Q: What does HSE06 give for substitutional Tc in diamond cubic Si (Fd-3m, #227) (charge 0, spin 1/2, about D2d symmetry, nucleus: Si with 4 Si at 2.35 to 2.36 Å, 3.86 Å from the atom with the most spin, mean of 4 alike)?
A: The net spin within the atom's Voronoi cell is 0.018 electrons, the atomic s spin population ρs (PAW sphere) is 0.003 electrons and the l = 1 component of the spin population in the atom's PAW sphere is 0.008 electrons.